Simulation summary

SevenNet-0+D3(BJ) (machine-learned potential) run on ordered In₀.₅Ga₀.₅P₀.₅Sb₀.₅ (Pmm2), point defect In_{Sb} (q = 0) (next to 4 In), 32-atom supercell, referenced to the pure elements finished: formation energy = 0.60 eV
BEEF-vdW run on MnFeRh4Al2 (P4/mmm) finished: density of states within about 0.4 eV of the Fermi level = 0.467 states/eV per atom, spin polarisation near the Fermi level = -27.20 %, largest spin moment on one atom = 3.679 μB
r²SCAN run on Al₃CuY₂ (P3m1), point defect Ni_{Cu}, 1 out of 4 finished: substitution energy = 0.01 eV
r²SCAN run on Ti2ZrMoC4 (R3m) finished: lattice constant a = 3.131 Å, lattice constant c = 30.71 Å, density = 6.325 g/cm³, mean distance to the nearest neighbour = 2.199 Å, shortest distance between two atoms = 2.185 Å
mBJ run on Al₂N₃Sc (I4̄m2), point defect Fe_{Al}, 1 out of 10 finished: net spin moment of the cell = 5 μB, largest spin moment on one atom = 3.846 μB
HSE03 run on ordered Cd₀.₅Hg₀.₅Te(112̄0) slab (P3m1), 11.5 Å thick finished: electron affinity = 4.05 eV
r2SCAN+rVV10 run on 6H-BaO₃Ru finished: formation energy = -2.08 eV per atom
N12 run on AuCu₂(110) slab (I4/mmm), 8.6 Å thick finished: work function = 4.53 eV
OFR2 run on Al₄IrSi₂Y (P4/mmm), point defect Ge_{Al}, 1 out of 16 finished: density of states within about 0.4 eV of the Fermi level = 0.295 states/eV per atom
PBEsol run on PdAs2O6 (P-31m), (11-20) surface, 4.9 Å film finished: calculated smallest direct gap = 1.717 eV
r²SCAN run on In₅Rh (I4/mcm), point defect V_{In} (q = 0) (9-fold site), supercell size: 24 atoms finished: mean outward shift of the defect site's first shell of neighbours = -0.164 Å, largest shift of a host atom = 1.430 Å
HSE12s run on Br₄Cl₂Cs₂Ru (I4/mmm), point defect V_{Cl} (q = 0), supercell size: 36 atoms finished: net spin moment of the cell = 9 μB, largest spin moment on one atom = 2.319 μB
r2SCAN+rVV10 run on ordered Sn₀.₅Ge₀.₅Se (Pmn2₁), point defect Al_{Sn}, 25% Al doping finished: net spin moment of the cell = 1 μB, largest spin moment on one atom = 0.176 μB
r²SCAN run on Ge₂Hf₂Ru (P4/mbm), point defect Hf_{Ru} (q = 0), 30-atom supercell, referenced to the pure elements finished: formation energy = 2.00 eV
r2SCAN+D3(BJ) run on Br₄Cs₅H (Fmmm), point defect Se_{Br} (site 2 of 2), 1 out of 12 (remark: doubtful: the run may have ended in a false, metastable or unconverged electronic or spin state) finished: calculated widest gap near the Fermi level = 3.201 eV
r2SCAN+D3(BJ) run on Cs3Au2Br (P4/mmm), (110) surface, 8.9 Å film finished: ionization energy = 4.24 eV